First-principles data

Calculations on the Mg3ZnO4(110) surface (P4/mmm) (8.5 Å film) with rigid-ion Morse (force field) yield a surface energy of 1.1 J/m².

With GGA-PBEsol, we obtain for GaAlP2 (P3m1) a volume of 20 Å³ per atom.

With SevenNet-l3i5 (machine-learned potential), we obtain for a substitutional N impurity at the O site in ceria (CeO2) (Fm-3m) (1 in 16) a substitution energy of 4.9 eV.

Calculations on the VAu4(110) surface (I4/m) (13.8 Å film) with rSCAN yield a density of states within about 0.2 eV of the Fermi level of 0.471 states/eV per atom, a spin polarisation near the Fermi level of 36.37 % and a largest spin moment on one atom of 2.292 μB.

With PET-MAD-S 1.6+D3(BJ) (machine-learned potential), we obtain for a substitutional Hf impurity at the Nb site in TaNbP4 (Cm) (1 in 6) a substitution energy of -0.3 eV.

With PET-OMat-S (machine-learned potential), we obtain for Fe4TeS7 (R3) a formation energy of -0.4 eV per atom.

Calculations on Na2Li4MnCl8 (I4/mmm) with RPBE (remark: doubtful: it includes the strain energy of another functional's geometry) yield an energy of mixing from Na6MnCl8 and Li6MnCl8 in the Fm-3m structure of 24.95 meV/atom.

Calculations on a neutral Ge-on-Si antisite defect (site 1 of 3) in SiGe (C2/m) (36-atom cell) with GGA-PBE yield a computed widest gap near the Fermi level of 0.525 eV and a computed gap between filled and empty levels of 0.525 eV. Measurements on Si0.5Ge0.5 (alloy, amorphous) find an optical gap of 1.45 eV (film, hydrogenated a-Si,Ge:H, about 50 at.% Ge, glow discharge, Tauc plot).

With MACE-MPA-0 (machine-learned potential), we obtain for Ga2AlInO6 (R3) a formation energy of -2.2 eV per atom.

With MACE-MPA-0 (machine-learned potential), we obtain for GdCuAs2 (P4/nmm) a formation energy of -0.8 eV per atom.

Calculations on TaSiC2 (R3m) with GGA-PBE yield a lattice constant a of 3.212 Å, a lattice constant c of 16.70 Å, a density of 7.784 g/cm³, a mean distance to the nearest neighbour of 1.969 Å and a shortest distance between two atoms of 1.930 Å.

Calculations on the body-centered cubic Mo(001) surface (7.8 Å film) with EAM (force field) yield a surface energy of 2.5 J/m². In the lab, Mo (bcc, Im-3m) shows a mean surface energy of 2.2 J/m².

Calculations on the RuRh5(100) surface (C2/m) (5.7 Å film) with GGA-PBE (remark: doubtful: it includes the strain energy of another functional's geometry) yield a surface energy of 2.3 J/m².

Calculations on a two-dimensional crystal of GaTeCl (Pnnm) (3 layers) with r2SCAN+D3(BJ)-ATM yield an electron effective mass of 0.32 electron masses.

With HSE, we obtain for a substitutional Nb impurity at the Hf site in HfSiC2 (R3m) (under +2.25% of biaxial strain in the (0001) plane (on the ordered crystal's own axes), 1 in 7) (remark: doubtful) a net spin moment of the cell of 1 μB.

With AM05, we obtain for HfZrSn2O8 (Pmm2) a hole mass (harmonic mean over directions) of 4.738 m_e and an energy of mixing from HfSnO4 and ZrSnO4 in the Pmma structure of 0.106 meV/atom.